First-principles data

r2SCAN predicts that the Σ37 (743)[-111] symmetric tilt grain boundary in CsCl-type RuAl (remark: may depend on the cell's size) has a shortest Al-Al contact of 2.62 angstrom, a closest Al-Ru approach of 2.42 angstrom and a shortest Ru-Ru contact of 2.50 angstrom.
r2SCAN gives the Σ49 (853)[-111] symmetric tilt grain boundary in fcc Al a shortest Al-Al contact of 2.58 angstrom.
r2SCAN predicts that the Σ15 (5-12)[11-2] symmetric tilt grain boundary in L12 Al3Sc has a shortest Al-Al contact of 2.44 angstrom, a closest Al-Sc approach of 2.73 angstrom and a shortest Sc-Sc contact of 2.93 angstrom.
r2SCAN predicts that the Σ5 (210)[001] symmetric tilt grain boundary in CsCl-type NiAl has a shortest Al-Al contact of 2.80 angstrom, a closest Al-Ni approach of 2.37 angstrom and a shortest Ni-Ni contact of 2.48 angstrom.
r2SCAN predicts that the Σ3 (111)[1-10] symmetric tilt grain boundary in CsCl-type RhAl has a shortest Al-Al contact of 2.45 angstrom, a closest Al-Rh approach of 2.46 angstrom and a shortest Rh-Rh contact of 2.96 angstrom.